First-principles data

GaCoB2O6 in R-3, #148, point defect Cd_Ga, 1 in 4
functional: DFT (r2SCAN)
remark: doubtful: the moment doesn't fit the electron count, so bands are partly filled on this k-mesh
computed widest band gap in the vicinity of the Fermi level: 0.516 eV
computed highest occupied to lowest unoccupied eigenvalue gap: 0.000 eV